Calculated properties

Within PBEsol on HSE06 geometries, the W-C pair (W_Hf–C_O) in m-hafnium dioxide (charge +1, spin 1/2, on the O site with 4 Hf at a mean 2.20 Å, about C1 symmetry, nucleus: W with 6 O at 1.89 to 2.25 Å and 1 C at 1.91 Å, part of the defect, 1.91 Å from the atom with the most spin) (remark: transition-metal guests' couplings missed their lab check; this charge is never the stable one; the PAW potential made test molecules' isotropic parts too large; the isotropic part lacks core polarization) is found to have an A_iso(¹⁸³W) of -19.7 MHz.